Calculated properties

Crystal; Space group; Case; Theory; Result
GeKNdS4; P2_1; at T = 600 K; r²SCAN+rVV10; "cubic forces at classical thermal displacements percent of harmonic 26; four phonon percent of heat carrying phonons scattering 19; tunnelling percent of conductivity 33"
Gd4GeO8; Pnma; at T = 300 K; r²SCAN; "lattice thermal conductivity (a) 2.2 W/(m K); lattice thermal conductivity (b) 3.1 W/(m K); lattice thermal conductivity (c) 3.3 W/(m K)"